formula & space group & functional & E_form of the lowest-energy stoichiometric antisite pair [eV] \\
\hline
Nb2GaSb3 & P-4m2 & r2SCAN & 0.67 \\